DFT results

PBE0 gives cubic CaZrF6 a net moment of 0.0 μB/atom.